MgFeGa₄O₈ (space group Cm, no. 8); r2SCAN+U (remark: has imaginary modes); phonon ω_min (imaginary modes negative): -156 cm^-1; highest lattice vibrational frequency: 722 cm^-1; highest LO phonon frequency at Γ: 707 cm^-1
SrYCuSe₃ (space group Cmcm, no. 63); DFT-r2SCAN (remark: has imaginary modes); phonon ω_min (imaginary modes negative): -18 cm^-1; highest lattice vibrational frequency: 230 cm^-1; highest LO phonon frequency at Γ: 230 cm^-1
Sr₂ScRuO₆ (space group Fm3̄m, no. 225); DFT-r2SCAN (remark: has imaginary modes); phonon ω_min (imaginary modes negative): -123 cm^-1; highest lattice vibrational frequency: 836 cm^-1
Eu₂GeS₄ (space group P2₁/m, no. 11); DFT-r2SCAN (remark: has imaginary modes); phonon ω_min (imaginary modes negative): -58 cm^-1; highest lattice vibrational frequency: 424 cm^-1; highest LO phonon frequency at Γ: 424 cm^-1
SrAgW₂O₈ (space group P1̄, no. 2); DFT-r2SCAN (remark: has imaginary modes); phonon ω_min (imaginary modes negative): -18 cm^-1; highest lattice vibrational frequency: 943 cm^-1; highest LO phonon frequency at Γ: 943 cm^-1
SrSbTe₂F (space group P4/nmm, no. 129); r2SCAN+rVV10 (remark: has imaginary modes); phonon ω_min (imaginary modes negative): -84 cm^-1
BaYCo4O7 (space group Cmc21); r2SCAN+U (remark: has imaginary modes); phonon ω_min (imaginary modes negative): -52 cm^-1; highest lattice vibrational frequency: 658 cm^-1
In₂SnSe₄ (space group C2/m, no. 12); r2SCAN+rVV10 (remark: has imaginary modes); phonon ω_min (imaginary modes negative): -23 cm^-1
AlTaS₄ (space group P2/m, no. 10); r2SCAN+rVV10 (remark: has imaginary modes); phonon ω_min (imaginary modes negative): -153 cm^-1
BaCeO3 (space group Imma); DFT-r2SCAN (remark: has imaginary modes); phonon ω_min (imaginary modes negative): -39 cm^-1; highest lattice vibrational frequency: 677 cm^-1
Ba2MgZnAs4 (space group I-4m2); r2SCAN+rVV10 (remark: has imaginary modes); phonon ω_min (imaginary modes negative): -265 cm^-1
Sr5CaAl2O8F2 (space group Fmm2); DFT-r2SCAN (remark: has imaginary modes); phonon ω_min (imaginary modes negative): -17 cm^-1; highest lattice vibrational frequency: 832 cm^-1; highest LO phonon frequency at Γ: 832 cm^-1
Y3GeO7 (space group C2221); DFT-r2SCAN (remark: has imaginary modes); phonon ω_min (imaginary modes negative): -47 cm^-1
Ba₃FeTa₂O₉ (space group C2/m, no. 12); r2SCAN+U (remark: has imaginary modes); phonon ω_min (imaginary modes negative): -218 cm^-1; highest lattice vibrational frequency: 822 cm^-1; highest LO phonon frequency at Γ: 814 cm^-1
RbK₂TbV₂O₈ (space group P3̄m1, no. 164); DFT-r2SCAN (remark: has imaginary modes); phonon ω_min (imaginary modes negative): -33 cm^-1; highest lattice vibrational frequency: 997 cm^-1; highest LO phonon frequency at Γ: 996 cm^-1
SbTeSe₃ (space group P2₁/m, no. 11); r2SCAN+rVV10 (remark: has imaginary modes); phonon ω_min (imaginary modes negative): -61 cm^-1; highest lattice vibrational frequency: 237 cm^-1
GaSnF₅ (space group C2/c, no. 15); DFT-r2SCAN (remark: has imaginary modes); phonon ω_min (imaginary modes negative): -71 cm^-1; highest lattice vibrational frequency: 595 cm^-1; highest LO phonon frequency at Γ: 595 cm^-1
filled skutterudite BaFe₄Sb₁₂; DFT-r2SCAN (remark: has imaginary modes); phonon ω_min (imaginary modes negative): -31 cm^-1; highest lattice vibrational frequency: 253 cm^-1
Sn₅Se₅S (space group C2/m, no. 12); r2SCAN+rVV10 (remark: has imaginary modes); phonon ω_min (imaginary modes negative): -77 cm^-1; highest lattice vibrational frequency: 191 cm^-1
RbMgAuTe₂ (space group Cmme, no. 67); r2SCAN+rVV10 (remark: has imaginary modes); phonon ω_min (imaginary modes negative): -11 cm^-1; highest lattice vibrational frequency: 300 cm^-1
MnOF₃ (space group C2/c, no. 15); r2SCAN+U+rVV10 (remark: has imaginary modes); phonon ω_min (imaginary modes negative): -70 cm^-1
Sr8AlRh3O16 (space group I-42m); DFT-r2SCAN (remark: has imaginary modes); phonon ω_min (imaginary modes negative): -39 cm^-1
Ba2Ag2ZnO2Se2 (space group I4/mmm); DFT-r2SCAN (remark: has imaginary modes); phonon ω_min (imaginary modes negative): -293 cm^-1; highest lattice vibrational frequency: 465 cm^-1; highest LO phonon frequency at Γ: 406 cm^-1
Y₂(CO₃)₂(C₂O₄)·2H₂O (space group Cmcm, no. 63); r2SCAN+rVV10 (remark: has imaginary modes); phonon ω_min (imaginary modes negative): -61 cm^-1; highest lattice vibrational frequency: 3584 cm^-1; highest LO phonon frequency at Γ: 3582 cm^-1
potassium octahydrotriborate (KB₃H₈) (space group Cmcm, no. 63); DFT-r2SCAN (remark: has imaginary modes); phonon ω_min (imaginary modes negative): -26 cm^-1; highest lattice vibrational frequency: 2572 cm^-1; highest LO phonon frequency at Γ: 2571 cm^-1
ZnTiO3 (space group R-3c); DFT-r2SCAN (remark: has imaginary modes); phonon ω_min (imaginary modes negative): -137 cm^-1; highest lattice vibrational frequency: 769 cm^-1
(NH4)2B12H12 (space group Fm-3); r2SCAN+rVV10 (remark: has imaginary modes); phonon ω_min (imaginary modes negative): -126 cm^-1; highest lattice vibrational frequency: 3430 cm^-1; highest LO phonon frequency at Γ: 3428 cm^-1
K2NiF4-type potassium tetrafluoromanganate(II); r2SCAN+U (remark: has imaginary modes); phonon ω_min (imaginary modes negative): -24 cm^-1; highest lattice vibrational frequency: 506 cm^-1; highest LO phonon frequency at Γ: 492 cm^-1
GaVMo₃S₈ (space group R3m, no. 160); DFT-r2SCAN (remark: has imaginary modes); phonon ω_min (imaginary modes negative): -37 cm^-1; highest lattice vibrational frequency: 489 cm^-1
Ba₂CuF₇ (space group C2/c, no. 15); DFT-r2SCAN (remark: has imaginary modes); phonon ω_min (imaginary modes negative): -18 cm^-1; highest lattice vibrational frequency: 678 cm^-1; highest LO phonon frequency at Γ: 678 cm^-1
NaAlH₃BP₂O₁₀ (space group C2/c, no. 15); DFT-r2SCAN (remark: has imaginary modes); phonon ω_min (imaginary modes negative): -549 cm^-1; highest lattice vibrational frequency: 3584 cm^-1; highest LO phonon frequency at Γ: 3583 cm^-1
cadmium chlorapatite (Cd₅(PO₄)₃Cl); DFT-r2SCAN (remark: has imaginary modes); phonon ω_min (imaginary modes negative): -14 cm^-1; highest lattice vibrational frequency: 1128 cm^-1